First-principles data

Calculations on Ga-P bond breaking by HF(aq) in GaP modeled as a Ga(OH)2(H2O)-PH2 cluster (pathway with the entering group first bound to the metal, at 1 M etchant with 4 more explicit waters) with ωB97M-V/SMD//B3LYP-D4 (remark: this method missed its lab check; includes the metal's uptake of water; the metal may hold too few waters) yield an electronic energy of the first intermediate relative to the separated reactants (with the bond whole and no new group other than water on the metal) of -50.2 kJ/mol.
With ωB97M-V/SMD//B3LYP-D4, we obtain for the aqueous oxidation of the Si-Si bond of SiF3-SiH2BH3⁻ (a cluster model of boron-doped silicon) by H2O2 (3 extra explicit H2O, [etchant] = 1 M, multistep oxidation pathway) (remark: this method missed its lab check; in ωB97M-V/SMD it lies below a neighboring minimum, so is no barrier from that side) a Gibbs energy of the first transition state relative to the separated reactants (Si-O forms and H transfer, 25 °C) of 54.6 kJ/mol.
With r2SCAN+rVV10, we obtain for the reaction N-H* + Pt(MeCp)Me3 → N-Pt(MeCp)Me2* + CH4 (first ligand exchange) on β-Si3N4(0001) with 6.0 NH2 and 6.0 NH per nm² (1.50 nm² cell) a change in the cell's outward dipole (after the step, with any gaseous product gone, from the surface before the step) of 0.16 e Å.
With PBE0-D3(BJ)/SMD//B3LYP-D4, we obtain for the aqueous cleavage of the Si-O bond of Si(OH)2F-OSi(OH)3 (a cluster model of SiO2) by HF (6 further explicit waters, etchant at 1 mol/L, associative path) (remark: this method missed its lab check; the change with temperature is unreliable) a log10 of the Eyring rate per bond in s⁻¹ (80 °C, 1 mol/L of etchant) of 5.9.
Calculations on tetragonal RuO2 in #136 (rutile structure, shear on the (001) plane in the [010] direction, remaining stresses relaxed to zero) with DFT (r2SCAN) yield a strain energy (at 35.9% shear strain) of 513.9 meV/atom, a strain energy (at 36.8% shear strain) of 544.1 meV/atom and a strain energy (at 38.5% shear strain) of 508.8 meV/atom.
Calculations on a C atom (in C2H5Zn; bonded to 2 H, C and Zn) of the adsorbed product of the step O-H* + ZnEt2 → O-ZnEt* + C2H6 on hydroxyl-terminated monoclinic HfO2 (-111) (terminal OH: 2.3 nm⁻², bridging OH: 2.3 nm⁻², H2O: 2.3 nm⁻²) (θ = 0.76 nm⁻²) with r2SCAN on r2SCAN+rVV10 geometries (remark: the product may have lower forms) yield a Bader charge of C (ground state) of -0.29 e, a Bader charge of C (with the core hole, counting its charge) of -1.12 e and an adsorbate's gain of Bader electrons with the core hole (which overstates the charge transfer) of 0.19.
With CCSD(T)//ωB97X-D3(BJ), we obtain for the gas-phase ion-pair formation e⁻ + InCpMe2 → InMe2⁺ + Cp⁻ + e⁻ (remark: not checked against measurements) a thermochemical threshold energy at 0 K of 6.70 eV.
Calculations on antimony at a substitutional site next to interstitial oxygen (Sb_Ge–O_i) in Ge (at the measured lattice, charge +1, atom: O with 2 Ge at 1.79 to 1.80 Å, part of the defect) with r2SCAN ΔSCF (remark: such values missed their lab check; one k-point can split like atoms by about 0.3 eV) yield a core-level O 1s binding-energy shift (relative to interstitial O at charge 0) of 0.32 eV, an initial-state part of the O 1s shift (relative to interstitial O at charge 0) of 0.34 eV and a final-state (screening) part of the O 1s shift (relative to interstitial O at charge 0) of -0.02 eV.
Calculations on SiH3CH3 on (CH3)3CN-precovered (2.4 nm⁻²) Si-terminated tetragonal MoSi2(112) (in-plane cell area 1.65 nm²) with rev-vdW-DF2 yield a net Bader charge on the adsorbate of 0.00 e, a work function change on adsorption of -0.03 eV and a highest harmonic wavenumber of the adsorbate of 3032 cm-1.
Calculations on N on As's site next to Zn on Ga's site in zinc-blende GaAs in F-43m (charge -1, C3v symmetry, local vibrational mode: the 2nd highest of 2) with DFT (r2SCAN) yield a share of the mode's kinetic energy (on the defect's N) of 0.94 and an angle of the motion from a ⟨111⟩ direction (for the defect's N) of 0 degrees.
With PBE0-D3(BJ)//ωB97X-D3(BJ), we obtain for the gas-phase dissociative ionization e⁻ + GaMe3(py) → GaMe2(py)⁺ + CH3 + 2 e⁻ (py: pyridine) (remark: not checked against measurements) a thermochemical threshold energy at 0 K of 7.71 eV.
Calculations on an O atom (in C2H6ClO3Si; bonded to O and Si) of the adsorbed product of the step O-SiMe2Cl* + O3 → O-SiMeCl(OOOMe)* (earlier: SiMe2Cl2 binds at O-H and loses Cl as HCl) on α-cristobalite SiO2(101) surface with 4.9 single silanol groups per nm² (θ = 0.61 nm⁻²) with r2SCAN ΔSCF on r2SCAN+rVV10 geometries (remark: its lab check passed, but had no case like this; the product may have lower forms) yield an initial-state part of the O 1s shift (relative to the substrate's own line) of 1.36 eV.
Calculations on an O atom (bonded to 2 In, 1 Ga and 1 Zn; 3.50 Å from the defect) at an O vacancy (charge +2; the missing O was bonded to 1 In, 1 Ga and 1 Zn; nearest metals Ga at 2.2 Å, In at 2.5 Å, Zn at 2.6 Å, In at 3.1 Å and Ga at 3.5 Å) in amorphous oxide with a metal composition of In:Ga:Zn = 3:2:1 with DFT (r2SCAN) (remark: not checked against measurements; a learned potential made the glass; without the cell's charged background, about 0.2 eV higher per unit of positive charge; with the core hole its sign may differ) yield an initial-state O 1s binding-energy shift (relative to its element's mean in the defect-free film) of 0.53 eV and an initial-state O 1s binding-energy shift (relative to the same atom without the defect) of 0.00 eV.
Calculations on S_O near the a-HfO2/monolayer WS2 interface (a-HfO2 side, 3.0 Å from interface 1, site with 3 Hf nearest neighbors) with HSE06+D3(BJ) (remark: one site in one model) yield a net spin moment (charge state +2) of 0.00 μB, a length of the S atom's shortest bond, to O (charge state +2) of 1.627 Å and an intrinsic atomic orbital (IAO) charge of the S atom (charge state +2) of 0.19 e.
With r2SCAN with HSE06 band edges, we obtain for interstitial silver (Ag_i) in argutite (GeO2) (growth conditions chosen to minimise the dopant's formation energy, Ag chemical potential 0 eV referenced to the element) (remark: a lower state may be missing; not checked against measurements) a formation energy with Fermi level at valence band top (charge +2) of 3.05 eV, a formation energy with Fermi level at valence band top (charge +1) of 4.76 eV and a formation energy with Fermi level in mid gap of 6.64 eV.
With r2SCAN+rVV10, we obtain for the reaction Si-O + CH3OH → Si-OCH3 + H-O of one molecule with one Si-O bond in Si32P4O74 model of phosphosilicate glass with one phosphorus atom per eight silicon atoms (one 1.63 Å bond screened for low saddle-point and product energies, nearest neighbours 4 O for the attacked Si and 2 Si for the leaving O, whose bond angle is 126°) (remark: this method missed its lab check on reaction energies; the glass is a bond-switching model) a free energy of reaction (each gas at 1 bar, 25 °C) of -0.07 eV, a free energy of reaction (each gas at 1 bar, 400 °C) of 0.60 eV and a free energy of reaction (each gas at 1 bar, 900 °C) of 1.44 eV.
Calculations on nickel at the zinc position (NiZn) in cubic ordered ZnSe0.25S0.75 in #215 (ordered alloy) with r2SCAN with HSE06 band edges (remark: such peaks were too low in GaN; this method missed its lab check on levels) yield an emission peak if radiative (hole capture at charge -1) of 1.85 eV.
With r2SCAN ΔSCF on r2SCAN+rVV10 geometries, we obtain for a C atom (bonded to 3 H and N; one of 6 alike) of intact adsorbed HfCp(NMe2)3 on clean TiN(100) surface (θ = 0.86 nm⁻²) (remark: not checked against measurements) an initial-state part of the C 1s shift (relative to C bonded to 3 H and N in gaseous HfCp(NMe2)3, after adding the adsorbate-free surface's work function) of 0.56 eV.
With HSE06 on r2SCAN geometries, we obtain for interstitial Na at the full screw dislocation core in cubic Si in #227 (Burgers vector 1/2⟨110⟩, line along ⟨110⟩, core structure: glide set, reconstructed with a double period, one defect per 15.4 Å of line) (remark: the same calculation in r2SCAN missed its lab check; the clean core has a lower form, which was corrected for) a binding energy to the dislocation (positive if they attract, Fermi level 0.22 eV above the valence band) of 1.36 eV and a binding energy to the dislocation (positive if they attract, Fermi level 0.95 eV above the valence band) of 1.36 eV.
Calculations on interstitial potassium (K_i) in tetragonal ordered Mg0.5Zn0.5Se in #115 (ordered alloy) with DD-RSH-CAM (remark: this charge state isn't settled) yield a distance from the K atom to its nearest neighbour, Se (charge -1) of 2.87 Å.
Calculations on aluminum at the hafnium position next to titanium at the hafnium position (AlHf–TiHf) in ordered Hf0.5Zr0.5O2 in #7 (polar orthorhombic phase, Hf and Zr in alternate (001) planes, charge 0, spin 1/2, about C1 symmetry, nucleus: Zr with 7 O at 2.01 to 2.28 Å, 2.25 Å from the atom with the most spin) with hybrid DFT (HSE06) (remark: a lower, rearranged state exists; the isotropic part is numerically unsure by about 3 MHz; the isotropic part lacks core polarization) yield a principal ⁹¹Zr hyperfine value (smallest in size) of 5.03 MHz, a principal ⁹¹Zr hyperfine value (middle in size) of 6.26 MHz and a principal ⁹¹Zr hyperfine value (largest in size) of 6.75 MHz.
With r2SCAN+rVV10 on rev-vdW-DF2 geometries, we obtain for an ordered monolayer of the carboxylic acid C9H18O2 (R-COOH → RCOO* + ½ H2, R = octyl) on bare Cu(110) (5.58 molecules per nm², 1 per cell) (remark: this kind of calculation missed its lab check; such changes were mostly too negative; a thicker slab binds a little more weakly) a change in work function on coating of -0.05 eV.
Calculations on Ti5Si3 in P63/mcm (Mn5Si3-type structure, in tension along [0001], other stresses relaxed) with DFT (r2SCAN) yield a Young's modulus (at small strain) of 271 GPa.
With LAK on r2SCAN geometries, we obtain for an In atom (bonded to 6 O; 3.96 Å from the defect) at an O vacancy holding one H (charge -1; as H on metal; the missing O was bonded to 1 In and 2 Zn; nearest metals Zn at 1.6 Å, Zn at 1.8 Å, In at 1.8 Å, In at 2.8 Å and Zn at 2.8 Å) in amorphous oxide with a metal composition of In:Ga:Zn = 1:1:4 (remark: such values missed their lab check, which had only other elements; a learned potential made the glass; metals trap two of the electrons, and in HSE06 such forms are almost never as stable as charge +1) a quadrupole coupling C_Q of ¹¹⁵In of 168 MHz.